compound; case; method; remark; result
Si-Si oxidation in the SiH(SiH3)(OH)-SiH3 silicon cluster model by H2O2(aq); 3 further explicit waters, etchant at 1 mol/L, one-step oxidation; ωB97M-V/SMD//B3LYP-D4; "this method missed its lab check; a lower path may exist"; "Gibbs energy barrier at 25 °C (largest rise from the reactants or any minimum reached first) 107.2 kJ/mol; log10 of the Eyring rate per bond in s⁻¹ (25 °C, 1 mol/L of etchant) -6.0; log10 of the second-order Eyring rate constant per bond in L mol⁻¹ s⁻¹ (25 °C, dilute limit) -6.0"
the aqueous oxidation of the In-P bond of In(OH)2(H2O)-PH2 (a cluster model of InP) by H2O2; 3 further explicit waters, etchant at 1 mol/L, an alternative to the lowest path found, multistep oxidation; PBE0-D3(BJ)/SMD//B3LYP-D4; "this method missed its lab check; the metal has fewer neighbors than in many solids, so may react far more easily than its film; the metal may hold too few waters; ωB97M-V's barriers on metals are below measured ones"; Gibbs energy barrier at 25 °C (largest rise from the reactants or any minimum reached first) 109.8 kJ/mol
Si-O cleavage by aqueous HF/HCl in a Si(OH)3-OSiH3 cluster representing SiO2; 3 further explicit waters, etchant at 1 mol/L, its parts already together, an alternative to the lowest path found, associative path; r2SCAN-D4/SMD//B3LYP-D4; this method missed its lab check; Gibbs energy barrier at 25 °C (largest rise from the reactants or any minimum reached first) 54.7 kJ/mol
the aqueous cleavage of the Hf-O bond of Hf(OH)3-OTi(OH)3 (a cluster model of doped or mixed HfO2) by HF with H3O⁺; 3 further explicit waters, etchant at 1 mol/L, its parts already together, a path on which the metal first binds the new group; r2SCAN-D4/SMD//B3LYP-D4; "this method missed its lab check; rough, as its top isn't a saddle; the metal has fewer neighbors than in many solids, so may react far more easily than its film; the metal may hold too few waters; ωB97M-V's barriers on metals are below measured ones; forms with a further bridge, which can be much lower, were left out"; "Gibbs energy barrier at 25 °C (largest rise from the reactants or any minimum reached first) 65.4 kJ/mol; log10 of the Eyring rate per bond in s⁻¹ (25 °C, 1 mol/L of preassociated etchant) 1.3"
the aqueous cleavage of the Si-F bond of Si(OH)3-F by water (helped by NH4⁺); 3 further explicit waters, etchant at 1 mol/L, an alternative to the lowest path found, associative path; ωB97M-V/C-PCM//B3LYP-D4; this method missed its lab check; Gibbs energy barrier at 25 °C (largest rise from the reactants or any minimum reached first) 98.3 kJ/mol
the aqueous cleavage of the Si-Si bond of Si(NH2)3-SiH3 (a cluster model of silicon-rich nitride) by HF; 3 further explicit waters, etchant at 1 mol/L, associative path; r2SCAN-D4/SMD//B3LYP-D4; "this method missed its lab check; probably overstates the barrier, as another protonated group would leave first"; "Gibbs energy barrier at 25 °C (largest rise from the reactants or any minimum reached first, even off the path) 69.8 kJ/mol; log10 of the Eyring rate per bond in s⁻¹ (25 °C, 1 mol/L of etchant) 0.6"
aqueous cleavage of the Sb-O bond of Sb(OH)2-OSb(OH)2 (a cluster model of the native oxide of a III-V compound of Sb) by water; 3 further explicit waters, in pure water, associative path; ωB97M-V/SMD//B3LYP-D4; this method missed its lab check; "Gibbs energy barrier at 25 °C (largest rise from the reactants or any minimum reached first) 78.4 kJ/mol; log10 of the Eyring rate per bond in s⁻¹ (25 °C, in pure water) -0.9"
reaction of H3O⁺(aq) with the SiO2 model cluster Si(OSiH3)2(OCH3)-OSiH3 that hydrolyzes the Si–O bond; 3 further explicit waters, etchant at 1 mol/L, an alternative to the lowest path found, associative path; LC-ωPBE-D3(BJ)/SMD//B3LYP-D4; "this method missed its lab check; probably too high, as the hydronium must stay beside the bond"; Gibbs energy barrier at 25 °C (largest rise from the reactants or any minimum reached first) 97.7 kJ/mol
cleavage of the Ge–Si bond by HF in water for the GeH(SiH3)(OH)-SiH3 cluster model of SiGe; 3 further explicit waters, etchant at 1 mol/L, an alternative to the lowest path found, direct path with no adduct; ωB97M-V/C-PCM//B3LYP-D4; "this method missed its lab check; ωB97M-V's barriers for Ge and SiGe are far above those from measured etch rates"; Gibbs energy barrier at 25 °C (largest rise from the reactants or any minimum reached first) 175.3 kJ/mol
cleavage of the Si–H bond in the SiGe cluster model SiH(GeH3)2–H by HF in aqueous solution; 3 further explicit waters, etchant at 1 mol/L, an alternative to the lowest path found, direct path with no adduct; PBE0-D3(BJ)/SMD//B3LYP-D4; this method missed its lab check; Gibbs energy barrier at 25 °C (largest rise from the reactants or any minimum reached first) 90.5 kJ/mol
Si–O bond-breaking reaction of water with Si(OH)2F-OSiH3 (a cluster mimicking SiO2) promoted by F⁻(aq); 3 further explicit waters, etchant at 1 mol/L, associative path; ωB97M-V/C-PCM//B3LYP-D4; this method missed its lab check; "Gibbs energy barrier at 25 °C (largest rise from the reactants or any minimum reached first) 39.9 kJ/mol; log10 of the Eyring rate per bond in s⁻¹ (25 °C, 1 mol/L of etchant) 5.8"
the aqueous cleavage of the Ge-O bond of Ge(OH)2F-OGe(OH)3 (a cluster model of GeO2) by HF; 3 further explicit waters, etchant at 1 mol/L, associative path; PBE0-D3(BJ)/SMD//B3LYP-D4; this method missed its lab check; "Gibbs energy barrier at 25 °C (largest rise from the reactants or any minimum reached first) 25.0 kJ/mol; log10 of the Eyring rate per bond in s⁻¹ (25 °C, 1 mol/L of etchant) 8.4"
SiF3-H oxidation at the Si-H bond (oxidant: AcOOH, solvent: water); 3 further explicit waters, etchant at 1 mol/L, multistep oxidation; ωB97M-V/C-PCM//B3LYP-D4; "this method missed its lab check; B3LYP-D4 and ωB97M-V disagree, so the saddle may be misplaced; probably too high, as this functional overestimates saddles with a long O-O bond"; "Gibbs energy barrier at 25 °C (largest rise from the reactants or any minimum reached first) 85.4 kJ/mol; log10 of the Eyring rate per bond in s⁻¹ (25 °C, 1 mol/L of etchant) -2.2"
HF2⁻-induced splitting of SiF3-SnH3 (SiGeSn model cluster) at its Si–Sn bond under aqueous conditions; 3 further explicit waters, etchant at 1 mol/L, associative path; r2SCAN-D4/SMD//B3LYP-D4; "this method missed its lab check; rough, as its top isn't a saddle"; "Gibbs energy barrier at 25 °C (largest rise from the reactants or any minimum reached first) 23.2 kJ/mol; log10 of the Eyring rate per bond in s⁻¹ (25 °C, 1 mol/L of etchant) 8.7"
aqueous cleavage of the Si-O bond of Si(CH3)2-O in the ring Si(CH3)2O(SiH2O)2 (a cluster model of a low-k organosilicate) by HF; 3 further explicit waters, etchant at 1 mol/L, associative path; r2SCAN-D4/SMD//B3LYP-D4; this method missed its lab check; "Gibbs energy barrier at 25 °C (largest rise from the reactants or any minimum reached first) 84.4 kJ/mol; log10 of the Eyring rate per bond in s⁻¹ (25 °C, 1 mol/L of etchant) -2.0"
cleavage of the Si–O bond by HCl in water for the Si(OSiH3)(OH)2-OSiH3 cluster model of SiO2; 3 further explicit waters, etchant at 1 mol/L, its parts already together, associative path; r2SCAN-D4/SMD//B3LYP-D4; this method missed its lab check; "Gibbs energy barrier at 25 °C (largest rise from the reactants or any minimum reached first) 94.5 kJ/mol; log10 of the Eyring rate per bond in s⁻¹ (25 °C, 1 mol/L of preassociated etchant) -3.8"
aqueous cleavage of the Si-Si bond of SiH(OH)-SiH2 in the ring SiH(OH)(SiH2)4 (a cluster model of amorphous silicon) by water; 3 further explicit waters, in pure water, direct path with no adduct; PBE0-D3(BJ)/SMD//B3LYP-D4; this method missed its lab check; "Gibbs energy barrier at 25 °C (largest rise from the reactants or any minimum reached first) 84.7 kJ/mol; log10 of the Eyring rate per bond in s⁻¹ (25 °C, in pure water) -2.0"
aqueous HF/acetic acid etch step that breaks the Ge-Si bond of the SiGe model cluster GeH2(SiH3)-SiH3; 3 further explicit waters, etchant at 1 mol/L, its parts already together, direct path with no adduct; PBE0-D3(BJ)/SMD//B3LYP-D4; "this method missed its lab check; ωB97M-V's barriers for Ge and SiGe are far above those from measured etch rates"; "Gibbs energy barrier at 25 °C (largest rise from the reactants or any minimum reached first) 167.2 kJ/mol; log10 of the Eyring rate per bond in s⁻¹ (25 °C, 1 mol/L of preassociated etchant) -16.5"
cleavage of the Si–N bond of the silicon nitride cluster model Si(OH)3-NHSiF3 by HF in aqueous solution; 3 further explicit waters, etchant at 1 mol/L, an alternative to the lowest path found, associative path; ωB97M-V/C-PCM//B3LYP-D4; "this method missed its lab check; ωB97M-V's Si-N barriers are far below those from measured etch rates"; Gibbs energy barrier at 25 °C (largest rise from the reactants or any minimum reached first) 64.9 kJ/mol
Ge–Si bond cleavage in GeH(SiH3)2-SiH3 (a cluster model of SiGe) by F⁻ in aqueous solution; 3 further explicit waters, etchant at 1 mol/L, an alternative to the lowest path found, direct path with no adduct; r2SCAN-D4/SMD//B3LYP-D4; "this method missed its lab check; rough, as a constrained structure stands in for a saddle; ωB97M-V's barriers for Ge and SiGe are far above those from measured etch rates"; Gibbs energy barrier at 25 °C (largest rise from the reactants or any minimum reached first) 181.8 kJ/mol
the aqueous oxidation of the Ge-Si bond of Ge(SiH3)2(OH)-SiH3 (a cluster model of SiGe) by peracetic acid; 3 further explicit waters, etchant at 1 mol/L, multistep oxidation; ωB97M-V/SMD//B3LYP-D4; "this method missed its lab check; the vibrations don't confirm a saddle; ωB97M-V's barriers for Ge and SiGe are far above those from measured etch rates"; "Gibbs energy barrier at 25 °C (largest rise from the reactants or any minimum reached first) 72.3 kJ/mol; log10 of the Eyring rate per bond in s⁻¹ (25 °C, 1 mol/L of etchant) 0.1; log10 of the second-order Eyring rate constant per bond in L mol⁻¹ s⁻¹ (25 °C, dilute limit) 0.1"
oxidative attack of aqueous HO2⁻ on the Ge–Si bond of the Ge(SiH3)(OH)2–SiH3 cluster model of SiGe; 2 further explicit waters, etchant at 1 mol/L, an alternative to the lowest path found, multistep oxidation; LC-ωPBE-D3(BJ)/SMD//B3LYP-D4; "this method missed its lab check; rough, as a constrained structure stands in for a saddle; ωB97M-V's barriers for Ge and SiGe are far above those from measured etch rates"; Gibbs energy barrier at 25 °C (largest rise from the reactants or any minimum reached first) 71.7 kJ/mol
nucleophilic cleavage of the Si–Si bond by HO2⁻(aq) (O–O intact) in the silicon model cluster Si(SiH3)F2-SiH3; 3 further explicit waters, etchant at 1 mol/L, associative path; r2SCAN-D4/SMD//B3LYP-D4; "this method missed its lab check; rough, as its top isn't a saddle"; "Gibbs energy barrier at 25 °C (largest rise from the reactants or any minimum reached first, even off the path) 66.0 kJ/mol; log10 of the Eyring rate per bond in s⁻¹ (25 °C, 1 mol/L of etchant) 1.2"
the aqueous cleavage of the Si-O bond of Si(OH)3-OSiH3 (a cluster model of SiO2) by water; 6 further explicit waters, in pure water, associative path; ωB97M-V/C-PCM//B3LYP-D4; this method missed its lab check; "Gibbs energy barrier at 25 °C (largest rise from the reactants or any minimum reached first) 82.5 kJ/mol; log10 of the Eyring rate per bond in s⁻¹ (25 °C, in pure water) -1.7"
the aqueous cleavage of the Si-H bond of Si(SiH3)2F-H (a cluster model of silicon) by water; 3 further explicit waters, in pure water, associative path; r2SCAN-D4/SMD//B3LYP-D4; this method missed its lab check; "Gibbs energy barrier at 25 °C (largest rise from the reactants or any minimum reached first) 57.0 kJ/mol; log10 of the Eyring rate per bond in s⁻¹ (25 °C, in pure water) 2.8"
Si–N bond cleavage in Si(NHSiH3)F2-NHSiH3 (silicon nitride cluster model) via acid hydrolysis with aqueous H3O⁺; 3 further explicit waters, etchant at 1 mol/L, associative path; r2SCAN-D4/SMD//B3LYP-D4; "this method missed its lab check; ωB97M-V's Si-N barriers are far below those from measured etch rates"; "Gibbs energy barrier at 25 °C (largest rise from the reactants or any minimum reached first) 58.1 kJ/mol; log10 of the Eyring rate per bond in s⁻¹ (25 °C, 1 mol/L of etchant) 2.6"
the aqueous cleavage of the Si-H bond of Si(GeH3)(SiH3)2-H (a cluster model of SiGe) by HF2⁻; 3 further explicit waters, etchant at 1 mol/L, an alternative to the lowest path found, associative path; PBE0-D3(BJ)/SMD//B3LYP-D4; this method missed its lab check; Gibbs energy barrier at 25 °C (largest rise from the reactants or any minimum reached first) 102.2 kJ/mol
neutral aqueous hydrolysis of Ge(SiH3)2F–SiH3 (a cluster mimicking SiGe) at the Ge–Si bond; 3 further explicit waters, in pure water, an alternative to the lowest path found, direct path with no adduct; LC-ωPBE-D3(BJ)/SMD//B3LYP-D4; "this method missed its lab check; ωB97M-V's barriers for Ge and SiGe are far above those from measured etch rates"; Gibbs energy barrier at 25 °C (largest rise from the reactants or any minimum reached first) 179.4 kJ/mol
reaction in which the F⁻ anion splits the Si–O bond of Si(OH)3–OZr(OH)3 (a cluster model of zirconium silicate) in water; 3 further explicit waters, etchant at 1 mol/L, associative path; LC-ωPBE-D3(BJ)/SMD//B3LYP-D4; "this method missed its lab check; the metal has fewer neighbors than in many solids, so may react far more easily than its film; the metal may hold too few waters; forms with a further bridge, which can be much lower, were left out"; "Gibbs energy barrier at 25 °C (largest rise from the reactants or any minimum reached first) 74.0 kJ/mol; log10 of the Eyring rate per bond in s⁻¹ (25 °C, 1 mol/L of etchant) -0.2"
aqueous cleavage of the Si-C bond of Si(OH)3-C2H5 (a cluster model of a low-k film, as made or after a plasma) by OH⁻; 3 further explicit waters, etchant at 1 mol/L, associative path; ωB97M-V/C-PCM//B3LYP-D4; this method missed its lab check; "Gibbs energy barrier at 25 °C (largest rise from the reactants or any minimum reached first) 135.2 kJ/mol; log10 of the Eyring rate per bond in s⁻¹ (25 °C, 1 mol/L of etchant) -10.9"
breaking of the Si-N bond by OH⁻(aq) in SiN_x modeled as the cluster Si(NH2)3-NHSi(OH)3; 3 further explicit waters, etchant at 1 mol/L, an alternative to the lowest path found, associative path; r2SCAN-D4/SMD//B3LYP-D4; "this method missed its lab check; ωB97M-V's Si-N barriers are far below those from measured etch rates"; Gibbs energy barrier at 25 °C (largest rise from the reactants or any minimum reached first) 54.3 kJ/mol
HF-induced Si–Si bond breaking in the water-solvated silicon model cluster SiH3-SiH3; 3 further explicit waters, etchant at 1 mol/L, an alternative to the lowest path found, direct path with no adduct; ωB97M-V/SMD//B3LYP-D4; this method missed its lab check; Gibbs energy barrier at 25 °C (largest rise from the reactants or any minimum reached first) 112.0 kJ/mol